| formula | space group | functional | result |
|---|---|---|---|
| ZnP4O11 | P-1 | r²SCAN shifted to the HSE06 gap | n$_∞$ 1.59; high-frequency relative permittivity 2.53; real refractive index (589 nm) 1.60; long-wavelength refractive-index anisotropy 0.016; optical anisotropy Δn (589 nm) 0.017; Abbe number V$_d$ 81 |
| orthorhombic Sr-Ag-Au compound SrAgAu$_{10}$ | Pmmm | r²SCAN | average interband dielectric loss factor ε″ over the 800–2500 nm band 27 |
| orthorhombic cesium neodymium mercury selenide CsNdHgSe$_3$ | Cmcm | r²SCAN+rVV10 | electron DOS mass m$_{de}$ 0.28 m₀; N$_C$ (300 K) 3.8e+18 per cm³; CB1–CB2 separation 0.77 eV; hole effective mass 0.76 m₀; effective hole mass for density of states calculations 1.1 m₀; effective valence band density of states (300 K) 2.8e+19 per cm³ |
| monoclinic barium neptunium tantalum oxide Ba$_2$NpTaO$_6$ | C2/m | r²SCAN+U | average volume of barium atoms by Bader partitioning 23.4 Å3; average volume of neptunium atoms by Bader partitioning 17.9 Å3; average volume of tantalum atoms by Bader partitioning 9.0 Å3; average volume of oxygen atoms by Bader partitioning 14.2 Å3 |
| orthorhombic V-Ru compound V$_3$Ru | Cmcm | r²SCAN | V$_{zz}$ at the Ru nucleus -2.70 ×10²¹ V/m²; η of the EFG at Ru 0.18; abs(C$_Q$) for Ru 30.0 MHz; highest zero-field quadrupole resonance frequency of the Ru nuclei 8.94 MHz |
| orthorhombic Mg-Au-Zn compound MgAuZn | Cmcm | r²SCAN | electronic density of states at the Fermi level N(E$_F$) 0.29 per eV per atom |
| orthorhombic scandium tin bismuth nitride Sc$_4$SnBiN | Cmcm | r²SCAN | Drude plasma energy ħΩ_p 2.18 eV; rms Fermi velocity ⟨v_F²⟩^(1/2) 2.85 ×10⁵ m/s; ρλ 31.4 ×10⁻¹⁶ Ω m²; minimum plasma energy ħω_p 1.78 eV; largest principal plasma frequency 2.36 eV; resistivity × MFP along the best axis 27.6 ×10⁻¹⁶ Ω m² |
| orthorhombic Sc$_2$PoS$_2$ | Immm | r²SCAN+rVV10 shifted to the HSE06 gap | index of refraction for a-polarized light (589 nm) 5.19; n$_b$(589 nm) 3.19; refractive index n$_c$ at 589 nm 3.59 |
| orthorhombic sodium silver tin iodide NaAgSnI$_4$ | Imma | r²SCAN+rVV10 | 4d orbital population per Ag atom (occupied states) 9.9; band center ε_4d − E$_{VBM}$ of occupied Ag states -2.98 eV; 5s orbital population per Sn atom (occupied states) 2.0; band center ε_5s − E$_{VBM}$ of occupied Sn states -5.41 eV; 5p orbital population per Sn atom (occupied states) 1.7; 5p orbital population per I atom (occupied states) 5.4 |
| hexagonal scandium vanadium boride Sc$_2$VB$_6$ | P6/mmm | r²SCAN | average interband dielectric loss factor ε″ over the 800–2500 nm band 18 |
| orthorhombic CaMn$_2$O$_2$(PO$_4$)$_2$ | Fddd | r²SCAN+U | m$_e$* along c 1.2 m₀; electron effective mass along the a axis 1.3 m₀; m$_e$*[010] 1.8 m₀ |
| orthorhombic strontium indium nitride Sr$_2$InN$_2$ | Cmce | r²SCAN | saturation magnetization 0.037 T; degree of spin polarisation at the Fermi energy -33 % |
| hexagonal strontium calcium arsenide SrCaAs$_2$ | P$\bar{6}$2m | r²SCAN+rVV10 | average net Bader charge per Sr atom 1.41 e; average net Bader charge per Ca atom 1.42 e; average net Bader charge per As atom -1.41 e |
| rhombohedral yttrium magnesium tin oxide Y$_2$MgSnO$_6$ | R3 | HSE06 | computed minimum vertical gap between the valence and conduction bands 5.55 eV; computed E$_g$^SOC 5.43 eV; computed min. direct gap (incl. SOC) 5.55 eV |
| Ca2FePdO6 | P21/c | r²SCAN+U | largest local spin moment inside an integration sphere 3.57 μB; stabilization energy of the best altermagnetic state over the best competing magnetic state -19 meV per magnetic atom |
| HfV6Ga6 | Immm | r²SCAN | average net Bader charge per Hf atom 1.45 e; average net Bader charge per V atom 0.53 e; average net Bader charge per Ga atom -0.77 e |